Computed values

With r2SCAN, we obtain for Mo3Co2Au3 [P2/m, monoclinic] a net spin moment of 0.00 μB/atom. With r²SCAN+rVV10, we obtain for La3WO6Cl3 [P6_3/m, hexagonal] a net spin moment of 0.00 μB/atom. Calculations on Mn2Co2PtSb2 [P-4m2, tetragonal] with r2SCAN yield a net spin moment of 1.52 μB/atom. With HSE06, we obtain for InB3O5 [P2_12_12_1, orthorhombic] a net spin moment of 0.00 μB/atom. With r²SCAN+rVV10, we obtain for CsTa4Si8N16 [P-6m2, hexagonal] a net spin moment of 0.00 μB/atom. With r²SCAN+rVV10, we obtain for tetragonal YOCl [P4/nmm, tetragonal] a net spin moment of 0.00 μB/atom. Calculations on Co4Be3Ge [Im-3m, cubic] with r2SCAN yield a net spin moment of 0.00 μB/atom. With r2SCAN, we obtain for ScMo3N6 [P6_322, hexagonal] a net spin moment of 0.00 μB/atom.